rhombohedral ScBiSbInO6 (R3), under an applied pressure of 2 GPa; HLE16; mean electronic relative permittivity: 4.421; long-wavelength refractive index (mean over directions): 2.103; birefringence (extraordinary less ordinary index): -0.109
trigonal SrBeSbH (P3m1); GGA-PBEsol; mean electronic relative permittivity: 9.905; long-wavelength refractive index (mean over directions): 3.147
orthorhombic MgCd3SeS3 (Amm2); LDA (remark: doubtful); mean electronic relative permittivity: 6.148; long-wavelength refractive index (mean over directions): 2.479
half-Heusler NbCoGe; GGA-PBEsol; mean electronic relative permittivity: 22.55; long-wavelength refractive index (mean over directions): 4.749; birefringence (extraordinary less ordinary index): 0.000
monoclinic Hf2ZrSe4S2 (Cm); GGA-PBEsol (remark: doubtful); mean electronic relative permittivity: 13.77; long-wavelength refractive index (mean over directions): 3.710
orthorhombic CdIn2SiAs2P2 (Fmm2); GGA-PBEsol (remark: doubtful); mean electronic relative permittivity: 12.77; long-wavelength refractive index (mean over directions): 3.574
tetragonal cesium potassium gold chloride Cs2K2AuCl3 (P4/mmm); GGA-PBEsol; mean electronic relative permittivity: 2.803; long-wavelength refractive index (mean over directions): 1.674; birefringence (extraordinary less ordinary index): 0.070
BiSbO4 (P1); r²SCAN; mean electronic relative permittivity: 5.600; long-wavelength refractive index (mean over directions): 2.366
cubic strontium calcium gold phosphide SrCaAuP (F-43m); GGA-PBEsol (remark: doubtful); mean electronic relative permittivity: 28.30; long-wavelength refractive index (mean over directions): 5.320
cubic magnesium telluride MgTe (F-43m); SOGGA11; mean electronic relative permittivity: 4.725; long-wavelength refractive index (mean over directions): 2.174; birefringence (extraordinary less ordinary index): 0.000
orthorhombic Rb2Li2CaZnSe4 (C222), shear strain of +2.25% between the [010] and [001] directions; GAM; mean electronic relative permittivity: 4.254; long-wavelength refractive index (mean over directions): 2.062
orthorhombic lead cadmium sulfide Pb2CdS3 (Immm), under biaxial strain of +4.5% in the (001) plane; GGA-PBEsol (remark: doubtful); mean electronic relative permittivity: 14.17; long-wavelength refractive index (mean over directions): 3.765
cubic SrGeF6 (Fm-3m); GGA-PBEsol; mean electronic relative permittivity: 1.876; long-wavelength refractive index (mean over directions): 1.370; birefringence (extraordinary less ordinary index): 0.000; lowest optical phonon at the zone centre (negative if imaginary): -26.20 cm⁻¹
monoclinic Mg2Zn3Se3Te2 (Cm); GGA-PBEsol; mean electronic relative permittivity: 6.832; long-wavelength refractive index (mean over directions): 2.614
ZnO (P42/mnm); GGA-PBEsol (remark: doubtful: two programs disagree under PBEsol); mean electronic relative permittivity: 5.024; long-wavelength refractive index (mean over directions): 2.241 [measured: ZnO (P63mc): electronic permittivity = 3.7; ZnO (hexagonal, P63mc): refractive index = 2.02 (anisotropic)]
In2HfBr2I4 (C2/m); GGA-PBEsol; mean electronic relative permittivity: 6.228; long-wavelength refractive index (mean over directions): 2.496